Computed values

According to r²SCAN, the (100) surface of anhydrite (CaSO4) (10.5 Å thick film) has a mean NN distance of 1.623 angstrom, a slab thickness d between the centres of the outermost atoms of 9.297 angstrom and a minimum distance between any two atoms of 1.457 angstrom. At the GGA-PBEsol level, a neutral Pb-on-Ti antisite defect (Pb_Ti) in tetragonal perovskite PbTiO3 (periodic cell with 30 atoms) shows a mean radial displacement of the defect's first coordination shell (positive outward) of 0.159 angstrom and a max. displacement of host atoms of 0.258 angstrom. At the PET-OMat-S+D3(BJ) (machine-learned potential) level, Bi2InSbS6 (Cm) shows a volume per atom of 23.7 Å³ per atom. At the LDA level, S replacing Se (S_Se) in hexagonal Se2 Te2 V1 W1 (P-6m2, hexagonal) (1-in-8 replacement) (remark: doubtful: it includes the strain energy of another functional's geometry) shows a ΔE_sub of -0.72 eV. According to r²SCAN, Au replacing Be (Au_Be) in tetragonal Be1 O4 Te1 (I-4, tetragonal) (1-in-5 replacement) has a doped-site bond distance d_avg, averaged over the 4 nearest neighbours of 2.113 angstrom and a per-atom volume change ΔV/V_0 of 7.776 %. At the LDA level, the (110) surface of tetragonal Cd2 S1 Se1 (P4/mmm, tetragonal) (5.5 Å thick film) shows an electron affinity χ of 4.88 eV. At the MACE-MPA-0 (machine-learned potential) level, orthorhombic Cd2 Ni3 Si1 Ti3 (Amm2, orthorhombic) shows a formation energy of -0.31 eV/atom. At the GGA-PBEsol level, the (001) surface of monoclinic Mo1 Si4 Ti1 (P2/c, monoclinic) (11.8 Å thick film) shows a γ_surf of 2.04 J m⁻². According to GGA-PBE, monoclinic Ge7 Si2 Sn1 (Cm, monoclinic) has a mean density of states in a window of roughly ±0.4 eV centred on E_F of 0.060 states/eV per atom. According to r²SCAN, the (100) surface of tetragonal Ge3 Ir1 La1 (I4mm, tetragonal) (8.8 Å thick film) has a work function Φ of 4.18 eV. According to rev-vdW-DF2, a 2D form of orthorhombic Cl2 Ni1 O2 Sn1 (Pmm2, orthorhombic) (2 monolayers) has a cleaving energy of 0.36 J m⁻². At the GGA-PBEsol level, monoclinic Al6 As3 P1 Sb2 (Cm, monoclinic) (remark: doubtful: it includes the strain energy of another functional's geometry) shows a formation energy of -0.34 eV/atom. According to PBE+D3(BJ), the (110) surface of sinoite (Si2N2O) (4.7 Å thick film) (remark: doubtful: it includes the strain energy of another functional's geometry) has a γ_surf of 2.00 J m⁻². Experiment gives SiO2 (amorphous) an electron affinity of 0.9 eV (298 K). At the PBE+D3(BJ) level, the (110) surface of β-cristobalite SiO2 (I-42d, tetragonal) (7.1 Å thick film) shows an electron affinity χ of 4.46 eV. At the GGA-PBEsol level, Au substituting for Pd in C15 Laves phase BaPd2 (Fd-3m) (1 in 16) (remark: doubtful) shows a mean density of states in a window of roughly ±0.4 eV centred on E_F of 0.335 states/eV per atom. According to SevenNet-0 (machine-learned potential), the (010) surface of monoclinic Ge2 S1 Te1 (Cm, monoclinic) (4.0 Å thick film) has a γ_surf of 0.17 J m⁻².